Simulation summary

Si in Fd-3m, cleavage through a sheet of interstitial Li in the (111) plane, 1.95 Li per nm² or 1 per 4 primitive cells of the plane, neutral cell, cut between atomic planes 2.36 Å apart / r²SCAN (remark: not checked against measurements) / change in unrelaxed cleavage energy per Li atom with respect to the pristine crystal -1.07 eV / σ_max of the rigid traction–separation curve 18.0 GPa / relative change in peak traction with respect to the pure crystal -19.1 %